Simulation summary

Crystal  Space group  System  Functional  Result  experiment
Ba3As2O8  R-3m, #166  -  DFT-r2SCAN  density 5.57 g/cm³; energy above competing phases -171 meV/atom; cohesive energy 5.18 eV/atom  density = 5.6 g/cm³ (trigonal)
TiPt5Si  P4/mmm  -  DFT-r2SCAN  density 16.40 g/cm³; energy above competing phases -29 meV/atom; cohesive energy 6.29 eV/atom; states at Fermi level 0.20 per eV per atom  -
MoGaTe2S  R3m, #160  -  r²SCAN+rVV10  density 6.20 g/cm³; energy above competing phases 69 meV/atom; cohesive energy 3.89 eV/atom  -
InMg11Se8S4  P1, #1  no spin  HSEsol  density 3.16 g/cm³  -
alpha-WP2  -  -  r²SCANh  density 9.35 g/cm³; energy above competing phases 24 meV/atom  density = 9.3 g/cm³ (α)
ordered SrTe0.5Se2.5  Cmm2, #35  -  DFT-r2SCAN  density 5.33 g/cm³; energy above competing phases 76 meV/atom; cohesive energy 3.44 eV/atom  -
VAg3O4  P-43n, #218  -  DFT-r2SCAN  density 6.41 g/cm³; energy above competing phases 33 meV/atom; cohesive energy 4.31 eV/atom  -
V12Ag11O36  C2, #5  -  r²SCAN+U  density 4.59 g/cm³; energy above competing phases 20 meV/atom; states at Fermi level 0.23 per eV per atom  -
ordered CsIn0.5Al0.5F3  Fm-3m, #225  -  DFT-r2SCAN  density 4.74 g/cm³; energy above competing phases 36 meV/atom; cohesive energy 4.42 eV/atom  -
Rh2Sc4Sr3Ba2Si2O10  I4/mmm, #139  -  DFT-PBEsol  density 5.37 g/cm³; energy above competing phases 11 meV/atom; states at Fermi level 0.13 per eV per atom  -
CuSbF6  Fm-3m, #225  -  DFT-r2SCAN  density 3.79 g/cm³; energy above competing phases 62 meV/atom; cohesive energy 3.64 eV/atom  -
Pt5ScGe  P4/mmm, #123  -  DFT-r2SCAN  density 16.09 g/cm³; energy above competing phases -36 meV/atom; cohesive energy 6.04 eV/atom; states at Fermi level 0.29 per eV per atom  -
LaTa2Ru3  R3m  -  DFT-r2SCAN  density 11.83 g/cm³; energy above competing phases 322 meV/atom; cohesive energy 6.53 eV/atom; states at Fermi level 0.61 per eV per atom  -
CuSe2O6  Cc  -  r²SCAN+U+rVV10  density 3.88 g/cm³; energy above competing phases 65 meV/atom  -
RhLa5Te4  R-3m, #166  -  r²SCAN+rVV10  density 6.73 g/cm³; energy above competing phases 26 meV/atom; cohesive energy 5.30 eV/atom; states at Fermi level 0.52 per eV per atom  -
Ru3Ta2  I4/mmm, #139  -  DFT-r2SCAN  density 14.15 g/cm³; energy above competing phases 103 meV/atom; cohesive energy 7.26 eV/atom; states at Fermi level 0.51 per eV per atom  -
B2O3  Cmcm, #63  -  DFT-r2SCAN  density 2.32 g/cm³; energy above competing phases 35 meV/atom; cohesive energy 6.69 eV/atom  B2O3 (amorphous): density = 1.85 g/cm³ (annealed glass); B2O3 (phase not stated): cohesive energy = 6.467 eV per atom (heats of formation)
orpiment (As2S3)  -  -  r²SCAN+rVV10  density 3.46 g/cm³; energy above competing phases -27 meV/atom; cohesive energy 3.24 eV/atom  density = 3.46 g/cm³ (orpiment, monoclinic); As2S3 (phase not stated): cohesive energy = 3.32 eV per atom (heats of formation)
ThSc2CsAsTe3  R3m, #160  -  DFT-r2SCAN  density 6.13 g/cm³; energy above competing phases 58 meV/atom; cohesive energy 4.47 eV/atom; states at Fermi level 0.46 per eV per atom  -
ThLa  P4/mmm, #123  -  DFT-r2SCAN  density 9.15 g/cm³; energy above competing phases 68 meV/atom; cohesive energy 4.87 eV/atom; states at Fermi level 1.66 per eV per atom  -
Sr6Cr2Ge3WO18  P-3m1  -  DFT-r2SCAN  density 6.37 g/cm³; energy above competing phases 40 meV/atom; cohesive energy 5.61 eV/atom  -
Y11GaW12O48  Cm  -  r²SCAN+U  density 7.15 g/cm³; energy above competing phases 84 meV/atom  -
cubic perovskite BaCrO3  Pm-3m  -  DFT-r2SCAN  density 6.58 g/cm³; energy above competing phases 117 meV/atom; cohesive energy 5.39 eV/atom; states at Fermi level 0.54 per eV per atom  -
SnY3N  P63/mmc, #194  -  DFT-r2SCAN  density 5.86 g/cm³; energy above competing phases 72 meV/atom; cohesive energy 5.26 eV/atom; states at Fermi level 0.50 per eV per atom  -
Cu4Al3Te7  C2  -  DFT-r2SCAN  density 5.38 g/cm³; energy above competing phases 7 meV/atom; cohesive energy 3.39 eV/atom; states at Fermi level 0.37 per eV per atom  -
Mg2TlSn2As5  P1  -  r²SCAN+rVV10  density 5.15 g/cm³; energy above competing phases 42 meV/atom; cohesive energy 3.11 eV/atom  -
ZrMg2N2  P-3m1, #164  -  r²SCAN+rVV10  density 4.10 g/cm³; energy above competing phases 97 meV/atom; cohesive energy 5.08 eV/atom; states at Fermi level 0.24 per eV per atom  -
Pb8Tb18I18Cl  P-3m1  -  r²SCAN+rVV10  density 7.22 g/cm³; energy above competing phases 20 meV/atom; states at Fermi level 0.19 per eV per atom  -
RbSiF5  P212121  -  r²SCAN+rVV10  density 3.53 g/cm³; energy above competing phases 1 meV/atom; cohesive energy 4.88 eV/atom  -
CoScSi  P-62m, #189  -  DFT-r2SCAN  density 4.93 g/cm³; energy above competing phases 85 meV/atom; states at Fermi level 0.29 per eV per atom  -
spinel V2MnO4  -  -  DFT-r2SCAN  density 4.83 g/cm³; energy above competing phases -36 meV/atom; cohesive energy 5.90 eV/atom  density = 4.76 g/cm³ (cubic spinel, pycnometry)
BiSnCo3  Pnma, #62  -  r²SCAN+rVV10  density 10.55 g/cm³; energy above competing phases 256 meV/atom; cohesive energy 3.94 eV/atom; states at Fermi level 0.25 per eV per atom  -